formula & space group & system & theory & result \\
\hline
cubic Sc$_{6}$CuGaC$_{2}$ & Fm$\bar{3}$m & - & DFT-r2SCAN & calculated VBM–CBM gap 0.00 eV \\
triclinic Na$_{3}$AgSn$_{2}$(OH)$_{2}$F$_{10}$ & P1 & (1$\bar{1}$0) surface & DFT-r2SCAN & surface formation energy 0.30 J m⁻² \\
CaMn3O4 & I-42m & - & DFT-r2SCAN & formation enthalpy -2.18 eV/atom \\
monoclinic ReCoCu$_{2}$AuGe & Cm & - & DFT-r2SCAN & largest atomic magnetic moment 1.65 Bohr magnetons \\
monoclinic KMnFe$_{4}$O$_{8}$ & P2$_{1}$/c & - & r2SCAN+U & K$_{0}$ 132 GPa \\
GaRuO4 & P-421m & - & SCAN & calculated VBM–CBM gap 0.25 eV \\
trigonal Ag$_{2}$Zn$_{3}$SiAs$_{4}$ & P$\bar{3}$m1 & - & r2SCAN+rVV10 & magnetization M 0.00 Bohr magnetons per atom \\
rhombohedral Cr$_{2}$Os$_{2}$O$_{11}$ & R$\bar{3}$m & - & r2SCAN+U+rVV10 & rigidity modulus 42 GPa; E-modulus 101 GPa \\